Crystal & Space group & Functional & Calculated band gap [eV] \\
\hline
cubic TiZn$_2$ & Fd$\bar{3}$m & rev-vdW-DF2 & 0.0 \\
hexagonal sodium selenide (Na$_2$Se) & P6$_3$/mmc & HSE06@PBE & 1.9 \\